Simulation summary

wolframite-type TaScO4 (temperature: 300, mass of: Ta, mass: 92.9) was studied in Boltzmann equation in r2SCAN, with Ta's mass set to 92.9, where its mean lattice thermal conductivity at 300 K by the Boltzmann equation in r2SCAN, with one element's mass changed equals 10.42 W/(m K), its lattice thermal conductivity in its best direction at 300 K by the Boltzmann equation in r2SCAN, with one element's mass changed equals 12.82 W/(m K), its lattice thermal conductivity in its worst direction at 300 K by the Boltzmann equation in r2SCAN, with one element's mass changed equals 7.73 W/(m K), its ratio of the best direction's lattice thermal conductivity to the worst's at 300 K by the Boltzmann equation in r2SCAN, with one element's mass changed equals 1.66, its mean lattice thermal conductivity with one isotope of each element at 300 K by the Boltzmann equation in r2SCAN, with one element's mass changed equals 10.42 W/(m K) and its mean width of the phonons, as a share of their frequency, at 300 K by the Boltzmann equation in r2SCAN, with one element's mass changed equals 1.60 %. Within Boltzmann equation in r2SCAN, with Li's mass set to 107.9, chalcopyrite GaLiTe2 (temperature: 300, mass of: Li, mass: 107.9) is found to have a mean lattice thermal conductivity at 300 K by the Boltzmann equation in r2SCAN, with one element's mass changed of 2.74 W/(m K), a lattice thermal conductivity in its best direction at 300 K by the Boltzmann equation in r2SCAN, with one element's mass changed of 3.11 W/(m K), a lattice thermal conductivity in its worst direction at 300 K by the Boltzmann equation in r2SCAN, with one element's mass changed of 2.56 W/(m K), a ratio of the best direction's lattice thermal conductivity to the worst's at 300 K by the Boltzmann equation in r2SCAN, with one element's mass changed of 1.21, a mean lattice thermal conductivity with one isotope of each element at 300 K by the Boltzmann equation in r2SCAN, with one element's mass changed of 2.80 W/(m K) and a mean width of the phonons, as a share of their frequency, at 300 K by the Boltzmann equation in r2SCAN, with one element's mass changed of 1.75 %. Li2ZnSnS4 in Pc (temperature: 300, mass of: Li, mass: 63.5) was studied in Boltzmann equation in r2SCAN, with Li's mass set to 63.5, where its mean lattice thermal conductivity at 300 K by the Boltzmann equation in r2SCAN, with one element's mass changed equals 6.40 W/(m K), its lattice thermal conductivity in its best direction at 300 K by the Boltzmann equation in r2SCAN, with one element's mass changed equals 6.86 W/(m K), its lattice thermal conductivity in its worst direction at 300 K by the Boltzmann equation in r2SCAN, with one element's mass changed equals 5.86 W/(m K), its ratio of the best direction's lattice thermal conductivity to the worst's at 300 K by the Boltzmann equation in r2SCAN, with one element's mass changed equals 1.17, its mean lattice thermal conductivity with one isotope of each element at 300 K by the Boltzmann equation in r2SCAN, with one element's mass changed equals 6.56 W/(m K) and its mean width of the phonons, as a share of their frequency, at 300 K by the Boltzmann equation in r2SCAN, with one element's mass changed equals 2.02 %. Within Boltzmann equation in r2SCAN+rVV10, with Zn's mass set to 112.4, ordered Cd0.5Zn0.5SnAs2 in I-4 (temperature: 300, mass of: Zn, mass: 112.4) is found to have a mean lattice thermal conductivity at 300 K by the Boltzmann equation in r2SCAN, with one element's mass changed of 11.47 W/(m K), a lattice thermal conductivity in its best direction at 300 K by the Boltzmann equation in r2SCAN, with one element's mass changed of 11.47 W/(m K), a lattice thermal conductivity in its worst direction at 300 K by the Boltzmann equation in r2SCAN, with one element's mass changed of 11.46 W/(m K), a ratio of the best direction's lattice thermal conductivity to the worst's at 300 K by the Boltzmann equation in r2SCAN, with one element's mass changed of 1.00, a mean lattice thermal conductivity with one isotope of each element at 300 K by the Boltzmann equation in r2SCAN, with one element's mass changed of 11.71 W/(m K) and a mean width of the phonons, as a share of their frequency, at 300 K by the Boltzmann equation in r2SCAN, with one element's mass changed of 1.14 %. BaTa2O11P2 in R-3c (temperature: 300, mass of: Ta, mass: 92.9) was studied in Boltzmann equation in r2SCAN, with Ta's mass set to 92.9, where its mean lattice thermal conductivity at 300 K by the Boltzmann equation in r2SCAN, with one element's mass changed equals 1.77 W/(m K), its lattice thermal conductivity in its best direction at 300 K by the Boltzmann equation in r2SCAN, with one element's mass changed equals 2.00 W/(m K), its lattice thermal conductivity in its worst direction at 300 K by the Boltzmann equation in r2SCAN, with one element's mass changed equals 1.31 W/(m K), its ratio of the best direction's lattice thermal conductivity to the worst's at 300 K by the Boltzmann equation in r2SCAN, with one element's mass changed equals 1.53, its mean lattice thermal conductivity with one isotope of each element at 300 K by the Boltzmann equation in r2SCAN, with one element's mass changed equals 1.78 W/(m K) and its mean width of the phonons, as a share of their frequency, at 300 K by the Boltzmann equation in r2SCAN, with one element's mass changed equals 3.01 %. Within Boltzmann equation in r2SCAN, with Ge's mass set to 28.1, chalcopyrite ZnGeP2 (temperature: 300, mass of: Ge, mass: 28.1) is found to have a mean lattice thermal conductivity at 300 K by the Boltzmann equation in r2SCAN, with one element's mass changed of 28.97 W/(m K), a lattice thermal conductivity in its best direction at 300 K by the Boltzmann equation in r2SCAN, with one element's mass changed of 29.90 W/(m K), a lattice thermal conductivity in its worst direction at 300 K by the Boltzmann equation in r2SCAN, with one element's mass changed of 28.51 W/(m K), a ratio of the best direction's lattice thermal conductivity to the worst's at 300 K by the Boltzmann equation in r2SCAN, with one element's mass changed of 1.05, a mean lattice thermal conductivity with one isotope of each element at 300 K by the Boltzmann equation in r2SCAN, with one element's mass changed of 29.90 W/(m K) and a mean width of the phonons, as a share of their frequency, at 300 K by the Boltzmann equation in r2SCAN, with one element's mass changed of 0.70 %. Within Boltzmann equation in r2SCAN, with Cu's mass set to 32, sulvanite-type TaCu3S4 (temperature: 300, mass of: Cu, mass: 32.0) is found to have a mean lattice thermal conductivity at 300 K by the Boltzmann equation in r2SCAN, with one element's mass changed of 6.10 W/(m K), a lattice thermal conductivity in its best direction at 300 K by the Boltzmann equation in r2SCAN, with one element's mass changed of 6.10 W/(m K), a lattice thermal conductivity in its worst direction at 300 K by the Boltzmann equation in r2SCAN, with one element's mass changed of 6.10 W/(m K), a ratio of the best direction's lattice thermal conductivity to the worst's at 300 K by the Boltzmann equation in r2SCAN, with one element's mass changed of 1.00, a mean lattice thermal conductivity with one isotope of each element at 300 K by the Boltzmann equation in r2SCAN, with one element's mass changed of 6.13 W/(m K) and a mean width of the phonons, as a share of their frequency, at 300 K by the Boltzmann equation in r2SCAN, with one element's mass changed of 2.19 %. Th2N2Se in P-3m1 (temperature: 300, mass of: N, mass: 42.0) was studied in Boltzmann equation in r2SCAN, with N's mass set to 42, where its mean lattice thermal conductivity at 300 K by the Boltzmann equation in r2SCAN, with one element's mass changed equals 9.46 W/(m K), its lattice thermal conductivity in its best direction at 300 K by the Boltzmann equation in r2SCAN, with one element's mass changed equals 11.48 W/(m K), its lattice thermal conductivity in its worst direction at 300 K by the Boltzmann equation in r2SCAN, with one element's mass changed equals 5.40 W/(m K), its ratio of the best direction's lattice thermal conductivity to the worst's at 300 K by the Boltzmann equation in r2SCAN, with one element's mass changed equals 2.12, its mean lattice thermal conductivity with one isotope of each element at 300 K by the Boltzmann equation in r2SCAN, with one element's mass changed equals 9.59 W/(m K) and its mean width of the phonons, as a share of their frequency, at 300 K by the Boltzmann equation in r2SCAN, with one element's mass changed equals 1.15 %. PbTlLiO4 in Imma (temperature: 300, mass of: Tl, mass: 114.8) was studied in Boltzmann equation in r2SCAN, with Tl's mass set to 114.8, where its mean lattice thermal conductivity at 300 K by the Boltzmann equation in r2SCAN, with one element's mass changed equals 3.36 W/(m K), its lattice thermal conductivity in its best direction at 300 K by the Boltzmann equation in r2SCAN, with one element's mass changed equals 3.93 W/(m K), its lattice thermal conductivity in its worst direction at 300 K by the Boltzmann equation in r2SCAN, with one element's mass changed equals 2.98 W/(m K), its ratio of the best direction's lattice thermal conductivity to the worst's at 300 K by the Boltzmann equation in r2SCAN, with one element's mass changed equals 1.32, its mean lattice thermal conductivity with one isotope of each element at 300 K by the Boltzmann equation in r2SCAN, with one element's mass changed equals 3.36 W/(m K) and its mean width of the phonons, as a share of their frequency, at 300 K by the Boltzmann equation in r2SCAN, with one element's mass changed equals 7.17 %. Within Boltzmann equation in r2SCAN+rVV10, with Ge's mass set to 207.2, SrGeSe2 in P2_1/c (temperature: 300, mass of: Ge, mass: 207.2) is found to have a mean lattice thermal conductivity at 300 K by the Boltzmann equation in r2SCAN, with one element's mass changed of 1.91 W/(m K), a lattice thermal conductivity in its best direction at 300 K by the Boltzmann equation in r2SCAN, with one element's mass changed of 2.65 W/(m K), a lattice thermal conductivity in its worst direction at 300 K by the Boltzmann equation in r2SCAN, with one element's mass changed of 1.21 W/(m K), a ratio of the best direction's lattice thermal conductivity to the worst's at 300 K by the Boltzmann equation in r2SCAN, with one element's mass changed of 2.19, a mean lattice thermal conductivity with one isotope of each element at 300 K by the Boltzmann equation in r2SCAN, with one element's mass changed of 1.94 W/(m K) and a mean width of the phonons, as a share of their frequency, at 300 K by the Boltzmann equation in r2SCAN, with one element's mass changed of 1.65 %. Be4CdTe5 in I-4 (temperature: 300, mass of: Cd, mass: 24.3) was studied in Boltzmann equation in r2SCAN+rVV10, with Cd's mass set to 24.3, where its mean lattice thermal conductivity at 300 K by the Boltzmann equation in r2SCAN, with one element's mass changed equals 22.62 W/(m K), its lattice thermal conductivity in its best direction at 300 K by the Boltzmann equation in r2SCAN, with one element's mass changed equals 22.78 W/(m K), its lattice thermal conductivity in its worst direction at 300 K by the Boltzmann equation in r2SCAN, with one element's mass changed equals 22.29 W/(m K), its ratio of the best direction's lattice thermal conductivity to the worst's at 300 K by the Boltzmann equation in r2SCAN, with one element's mass changed equals 1.02, its mean lattice thermal conductivity with one isotope of each element at 300 K by the Boltzmann equation in r2SCAN, with one element's mass changed equals 29.02 W/(m K) and its mean width of the phonons, as a share of their frequency, at 300 K by the Boltzmann equation in r2SCAN, with one element's mass changed equals 0.47 %. BiGeTe3 in P-31m (temperature: 300, mass of: Ge, mass: 184.0) was studied in Boltzmann equation in r2SCAN+D4, with Ge's mass set to 184, where its mean lattice thermal conductivity at 300 K by the Boltzmann equation in r2SCAN, with one element's mass changed equals 1.98 W/(m K), its lattice thermal conductivity in its best direction at 300 K by the Boltzmann equation in r2SCAN, with one element's mass changed equals 2.63 W/(m K), its lattice thermal conductivity in its worst direction at 300 K by the Boltzmann equation in r2SCAN, with one element's mass changed equals 0.69 W/(m K), its ratio of the best direction's lattice thermal conductivity to the worst's at 300 K by the Boltzmann equation in r2SCAN, with one element's mass changed equals 3.80, its mean lattice thermal conductivity with one isotope of each element at 300 K by the Boltzmann equation in r2SCAN, with one element's mass changed equals 2.00 W/(m K) and its mean width of the phonons, as a share of their frequency, at 300 K by the Boltzmann equation in r2SCAN, with one element's mass changed equals 1.58 %.